Computed values

Crystal  Case  Functional  Cell spin magnetic moment [μB]  Maximum atom-resolved spin moment [μB]
tetragonal SrMoO4  arsenic-for-molybdenum substitution (As_Mo), 1 of 4 replaced  mBJ  1  0.252